DFT results

r²SCAN+rVV10 gives Br-covered Cu(111) at a coverage of 18.2 Br atoms/nm², starting from the clean surface (0.66 nm² supercell) (remark: a lower structure may exist; a rebuilt layer, which a real surface needn't reach; from a provisional projection) a mean Br-Cu ICOHP (added Br bonded to 3 Cu) of -1.30 eV and a mean Br-Cu bond order ICOBI (added Br bonded to 3 Cu) of 0.19.